CoAu2AlO4 [P-3m1], carriers: holes | a thermal average over PBEsol's bands (fitted to HSE06's, with spin-orbit coupling) | m*_h,cond (HSE06 bands): 0.488 mₑ